First-principles data

[r²SCAN] Au2Zn3Al (Cmcm): real part of the dielectric function at 633 nm = -1.3, ε2 at 633 nm = 16
[r²SCAN] Y3Ni2Al7 (R-3m): real part of the dielectric function at 633 nm = 6.6, ε2 at 633 nm = 22
[r²SCAN] NiPd2Pt (P4/mmm): real part of the dielectric function at 633 nm = -18, ε2 at 633 nm = 18
[r²SCAN] MnCu₃LiS₄ (#215): real part of the dielectric function at 633 nm = 4.1, ε2 at 633 nm = 1.9
[r²SCAN] Sn₂Cu₄Zr₃ (#189): real part of the dielectric function at 633 nm = 3.5, ε2 at 633 nm = 23
[r²SCAN] Pt₄Ca₂GeSb₃ (#115): real part of the dielectric function at 633 nm = -4.8, ε2 at 633 nm = 12
[r²SCAN] CaNi2GeAs (I4mm): real part of the dielectric function at 633 nm = 1.8, ε2 at 633 nm = 11
[r²SCAN] Ru₂MoV₈ (#12): real part of the dielectric function at 633 nm = 1.9, ε2 at 633 nm = 34
[r2SCAN+rVV10] La₆As₃P₂O (#12): real part of the dielectric function at 633 nm = 7.9, ε2 at 633 nm = 7.8
[r²SCAN] InCoLa₃ (#12): real part of the dielectric function at 633 nm = -2.2, ε2 at 633 nm = 24
[r²SCAN] Pt₂Ca₃Ba₂ (#12): real part of the dielectric function at 633 nm = -6.2, ε2 at 633 nm = 12
[r²SCAN] BaNi3Au2 (P6/mmm): real part of the dielectric function at 633 nm = -0.92, ε2 at 633 nm = 19
[r²SCAN] CuRh₂Si (#123): real part of the dielectric function at 633 nm = 0.26, ε2 at 633 nm = 19
[r²SCAN] CuAgZn4 (P4/mmm): real part of the dielectric function at 633 nm = -8.3, ε2 at 633 nm = 21
[r²SCAN] InZn₅Ca₂ (#63): real part of the dielectric function at 633 nm = -11, ε2 at 633 nm = 15
[r²SCAN] RhV₂Ti₂ (#139): real part of the dielectric function at 633 nm = -3.9, ε2 at 633 nm = 27
[r²SCAN] AgPd₅Sc₂ (#55): real part of the dielectric function at 633 nm = 21, ε2 at 633 nm = 32
[r²SCAN] Al₂Ir₂Sr (#129): real part of the dielectric function at 633 nm = 1.1, ε2 at 633 nm = 24
[r²SCAN] GaSm₃ (#221): real part of the dielectric function at 633 nm = -10, ε2 at 633 nm = 30
[r²SCAN] Y₆PSe₅ (#12): real part of the dielectric function at 633 nm = -3.6, ε2 at 633 nm = 3.1
[r²SCAN] Pd₄NiCo (#65): real part of the dielectric function at 633 nm = -14, ε2 at 633 nm = 23
[r²SCAN] ordered TaW₀.₅Mo₀.₅ (#225): real part of the dielectric function at 633 nm = -2.9, ε2 at 633 nm = 15
[r²SCAN] ZnIrLa (#62): real part of the dielectric function at 633 nm = 4.0, ε2 at 633 nm = 25
[r²SCAN] MgPt2In (Pmm2): real part of the dielectric function at 633 nm = -8.6, ε2 at 633 nm = 14